r2SCAN+rVV10 predicts that interstitial K in gamma-InSe (R3m) (remark: this charge state isn't settled) has a K–Se nearest-neighbour bond length for charge +1 of 2.94 Å.